DFT-PBEsol run on PbGe in F-43m finished: DOS within ~0.2 eV of E_F = 0.177 states/eV per atom, mean Fermi velocity ⟨v_F⟩ = 8.219 10⁵ m/s
DFT (LDA) run on WPBr in P6̄m2, no. 187 finished: DOS within ~0.2 eV of E_F = 0.805 states/eV per atom
DFT-PBE run on SrCaVO₄ in I4mm, no. 107 finished: DOS within ~0.2 eV of E_F = 0.310 states/eV per atom, spin polarization around the Fermi energy = 82.66 %, maximum spin magnetic moment on a single atom = 0.763 μB
DFT-PBE run on NbCrSi in P6̄2m, no. 189, +1.6% uniaxial deformation along [112̄0], cell otherwise fixed finished: DOS within ~0.2 eV of E_F = 0.557 states/eV per atom, strain energy per atom = 3.570 meV per atom, tension-positive uniaxial stress = 5.442 GPa
DFT-PBEsol run on Mn₂PdZn in P4/mmm, no. 123, +2.4% (001) biaxial strain (remark: not the ground state) finished: DOS within ~0.2 eV of E_F = 0.643 states/eV per atom, mean Fermi velocity ⟨v_F⟩ = 4.364 10⁵ m/s, spin polarization around the Fermi energy = -40.25 %, maximum spin magnetic moment on a single atom = 3.685 μB
optB88-vdW run on rock-salt ScSb in Fm-3m finished: DOS within ~0.2 eV of E_F = 0.169 states/eV per atom, mean Fermi velocity ⟨v_F⟩ = 6.350 10⁵ m/s, arithmetic mean of the Voigt and Reuss shear moduli = 38.88 GPa, VRH-averaged elastic modulus E = 98.22 GPa, elastic stiffness constant C11 = 158.4 GPa, elastic stiffness constant C12 = 24.42 GPa
DFT (LDA) run on MoHfP₂ in P3̄m1, no. 164 finished: DOS within ~0.2 eV of E_F = 0.383 states/eV per atom
rev-vdW-DF2 run on TaSi3C3Sn in R3m finished: DOS within ~0.2 eV of E_F = 0.422 states/eV per atom